Calculated properties

With DFT (PBEsol), we obtain for Ru5Au in P4/mmm (on the lattice of Pt5Au) an elastic constant C33 of 231.1 GPa, an elastic constant C44 of 81.57 GPa, a Poisson's ratio (Hill average) of 0.259, a longitudinal speed of sound in a polycrystal of 4.733 km/s, a transverse speed of sound in a polycrystal of 2.699 km/s and an elastic Debye temperature of 359.3 K.
Calculations on NbRu5Ge4 in P4/mmm with DFT (PBEsol) yield an elastic constant C33 of 371.1 GPa, an elastic constant C44 of 56.70 GPa, a Poisson's ratio (Hill average) of 0.355, a longitudinal speed of sound in a polycrystal of 5.737 km/s, a transverse speed of sound in a polycrystal of 2.718 km/s and an elastic Debye temperature of 379.1 K.
With rVV10, we obtain for Ti2SiPTe2 in P-4m2 an elastic constant C33 of 53.87 GPa, an elastic constant C44 of 15.45 GPa and a Poisson's ratio (Hill average) of 0.245.
Calculations on H4PbNCl3 in R3 with DFT (PBEsol) yield an elastic constant C33 of 40.61 GPa, an elastic constant C44 of 9.38 GPa, a Poisson's ratio (Hill average) of 0.395, a longitudinal speed of sound in a polycrystal of 3.401 km/s, a transverse speed of sound in a polycrystal of 1.417 km/s and an elastic Debye temperature of 179.2 K.
With r2SCAN meta-GGA, we obtain for Lu4FeMg3 in P4/mmm an elastic constant C33 of 72.54 GPa, an elastic constant C44 of 50.20 GPa, a Poisson's ratio (Hill average) of 0.237, a longitudinal speed of sound in a polycrystal of 3.743 km/s, a transverse speed of sound in a polycrystal of 2.196 km/s and an elastic Debye temperature of 253.2 K.
Calculations on Zr4PtIn3 in P4/mmm with r2SCAN meta-GGA yield an elastic constant C33 of 160.4 GPa, an elastic constant C44 of 75.64 GPa, a Poisson's ratio (Hill average) of 0.294, a longitudinal speed of sound in a polycrystal of 4.472 km/s, a transverse speed of sound in a polycrystal of 2.414 km/s and an elastic Debye temperature of 290.6 K.
Calculations on MnLi2SiTe4 in I-42m (in the MgLi2SiTe4 lattice) with DFT (PBEsol) yield an elastic constant C33 of 31.89 GPa, an elastic constant C44 of 9.65 GPa, a largest spin moment on one atom of 4.077 μB, a Poisson's ratio (Hill average) of 0.329, a longitudinal speed of sound in a polycrystal of 3.089 km/s and a transverse speed of sound in a polycrystal of 1.559 km/s.
With r2SCAN meta-GGA, we obtain for Na2Zn2AsP in P-4m2 an elastic constant C33 of 105.3 GPa, an elastic constant C44 of 4.12 GPa, a Poisson's ratio (Hill average) of 0.380, a longitudinal speed of sound in a polycrystal of 4.205 km/s, a transverse speed of sound in a polycrystal of 1.853 km/s and an elastic Debye temperature of 231.2 K.
Calculations on CaMg2BN3 in I4/mmm with r2SCAN meta-GGA yield an elastic constant C33 of 172.6 GPa, an elastic constant C44 of 29.43 GPa, a Poisson's ratio (Hill average) of 0.318, a longitudinal speed of sound in a polycrystal of 7.747 km/s, a transverse speed of sound in a polycrystal of 4.004 km/s and an elastic Debye temperature of 580.5 K.
Calculations on Sc2CuIn3 in P3m1 with HSE06 hybrid DFT yield an elastic constant C33 of 110.4 GPa, an elastic constant C44 of 52.87 GPa, a Poisson's ratio (Hill average) of 0.242, a longitudinal speed of sound in a polycrystal of 4.569 km/s, a transverse speed of sound in a polycrystal of 2.667 km/s and an elastic Debye temperature of 316.9 K.
With HSE06 hybrid DFT, we obtain for Hf2CAs in P6_3/mmc (in the Hf2CSb lattice) an elastic constant C33 of 126.2 GPa, an elastic constant C44 of 76.51 GPa, a Poisson's ratio (Hill average) of 0.293, a longitudinal speed of sound in a polycrystal of 4.048 km/s, a transverse speed of sound in a polycrystal of 2.191 km/s and an elastic Debye temperature of 281.6 K.
Measurements on LiNbO3 (trigonal, R3c) find a Poisson's ratio of 0.261 (single crystal, 298 K, Hill average of single-crystal constants, adiabatic, ultrasonic pulse). Calculations on lithium metaniobate in R3m with HSE06 hybrid DFT yield an elastic constant C33 of 200.0 GPa, an elastic constant C44 of 5.31 GPa and a Poisson's ratio (Hill average) of 0.411.
With DFT (PBEsol), we obtain for MgZrZn in P4/nmm (in the MgZrAg lattice) an elastic constant C33 of 78.27 GPa, an elastic constant C44 of 54.20 GPa, a Poisson's ratio (Hill average) of 0.276, a longitudinal speed of sound in a polycrystal of 4.191 km/s, a transverse speed of sound in a polycrystal of 2.331 km/s and an elastic Debye temperature of 285.0 K.
Calculations on NaScTe2 in R-3m with DFT (PBEsol) yield an elastic constant C33 of 51.36 GPa, an elastic constant C44 of 20.23 GPa, a Poisson's ratio (Hill average) of 0.252, a longitudinal speed of sound in a polycrystal of 3.639 km/s, a transverse speed of sound in a polycrystal of 2.095 km/s and an elastic Debye temperature of 228.2 K.
With r2SCAN meta-GGA, we obtain for CsRb2Ag3BiSb in R3m an elastic constant C33 of 31.84 GPa, an elastic constant C44 of 11.79 GPa, a Poisson's ratio (Hill average) of 0.286, a longitudinal speed of sound in a polycrystal of 2.335 km/s, a transverse speed of sound in a polycrystal of 1.277 km/s and an elastic Debye temperature of 129.0 K.
With DFT (PBEsol), we obtain for Nb4Co3 in P6/mmm an elastic constant C33 of 437.4 GPa, an elastic constant C44 of 81.32 GPa, a Poisson's ratio (Hill average) of 0.283, a longitudinal speed of sound in a polycrystal of 6.422 km/s, a transverse speed of sound in a polycrystal of 3.531 km/s and an elastic Debye temperature of 484.7 K.